| crystal | space group | case | functional | remark | result |
|---|---|---|---|---|---|
| CdZn7Se8 | #216 | Fe at the Zn position, 24g position, fractional coordinates 0.0, 0.25, 0.25, growth environment where the defect forms most readily | r²SCAN with HSE06 band edges | - | charge-state +1 formation energy (E_F at the VB maximum) -0.45 eV; charge-state 0 formation energy (E_F at the VB maximum) 0.29 eV; charge-state -1 formation energy (E_F at the VB maximum) 2.67 eV |
| MgRuO4(110) surface | #13 | 4 O termination above Mg2Ru2 | r2SCAN | - | electron work function 5.9 eV |
| Y2Cu2In(201) surface | #127 | Cu termination above Y | r2SCAN | - | electron work function 3.5 eV |
| CeHf3O8 | #2 | neutral Hf vacancy, under Hf-rich conditions, 2i site with fractional coordinates 0.22, 0.71, 0.48 | r2SCAN | - | net magnetic moment change Δμ 0.0 μ_B |
| Ti2Ir2BiAs | #6 | Sn at the As position, 1b site (0.62, 0.5, 0.39), under growth conditions most favorable to the defect | r²SCAN with HSE06 band edges | - | charge-state 0 formation energy (E_F at the VB maximum) 0.09 eV; charge-state -1 formation energy (E_F at the VB maximum) 0.10 eV |
| indium gallium zinc oxide (InGaZnO4) | #10 | Zn vacancy complexed with Li at the Zn position, alloy in an ordered configuration | HSE06 | - | M_tot (q = -2) 1 μ_B; M_tot (q = -3) 0 μ_B |
| TiSnO4 | #8 | Fe at the Sn position, 2a position (0.68, 0, 0.65), optimal growth conditions for forming this defect | r²SCAN with HSE06 band edges | further charges may be stable | charge-state +1 formation energy (E_F at the VB maximum) -0.05 eV; charge-state 0 formation energy (E_F at the VB maximum) 1.15 eV; charge-state -1 formation energy (E_F at the VB maximum) 2.47 eV; charge-state -2 formation energy (E_F at the VB maximum) 5.48 eV |
| h-barium metatitanate | - | Ba vacancy, 4f position, fractional coordinates 1/3, 2/3, 0.1, growth conditions that best promote this defect | r²SCAN with HSE06 band edges | The perfect crystal gains by a distortion that a defect or a carrier set off in another calculation, so it is probably unstable at 0 K, and these numbers are for the undistorted form | charge-state +2 formation energy (E_F at the VB maximum) 0.79 eV; charge-state +1 formation energy (E_F at the VB maximum) 1.98 eV; charge-state 0 formation energy (E_F at the VB maximum) 3.42 eV; charge-state -2 formation energy (E_F at the VB maximum) 4.78 eV |
| Hf3SiO8(001) surface | #121 | 2 O termination above HfSi and, on the other side, 2 O termination above 2 Hf | r2SCAN | - | mean surface energy γ 1.43 J/m^2; energy of filled surface states above the top of the valence band 0.32 eV; unoccupied surface-state position below the conduction band edge 0.25 eV; directionally averaged mean tensile surface stress f 3.7 N/m |
| BiB3O6 | Pca21 | neutral B vacancy, site 4a at 0.0 0.82 0.08, B-rich | r2SCAN | - | unrelaxed E_form 11.69 eV; net magnetic moment change Δμ 1 μ_B |
| Y3FeGa3Ge2(10-10) surface | #189 | Y termination above Ge | r2SCAN | - | E_surf 1.2 J/m^2 |
| CuCd2GaSe4 | #121 | - | r²SCAN+rVV10 | - | average volume per atom 25 Å³/atom |
| Hg0.114Zn0.886Te | F-43m | random alloy | r²SCAN+rVV10 | - | ⟨d_NN(Hg–Te)⟩ 2.80 angstrom; ⟨d_NN(Zn–Te)⟩ 2.64 angstrom |
| La2GaN3 | #15 | pair of Ga_La and La_Ga antisite defects, charge: 0 | r2SCAN | ends as another defect, in which an exchanged atom lies far from the site that it was given | total energy change on exchanging the positions of two nearby atoms 4.10 eV |
| β-gallium sesquioxide | #12 | Zr at the Ga position complexed with S at the O position | HSE06 | - | (+3/+1) CTL above the VBM 1.29 eV; (+3/+1) CTL below the CBM 2.89 eV |
| theta-aluminum(III) oxide | - | Mg at the Al position complexed with Mg at the Al position | HSE06 | - | E_b (Mg_Al[0] + Mg_Al[+1] -> (Mg_Al–Mg_Al)[+1], energy cost of separating the pair) 0.31 eV; E_b (Mg_Al[0] + Mg_Al[0] -> (Mg_Al–Mg_Al)[0], energy cost of separating the pair) -0.01 eV; E_b (Mg_Al[-1] + Mg_Al[0] -> (Mg_Al–Mg_Al)[-1], energy cost of separating the pair) -0.14 eV; E_b (Mg_Al[-1] + Mg_Al[-1] -> (Mg_Al–Mg_Al)[-2], energy cost of separating the pair) -0.58 eV |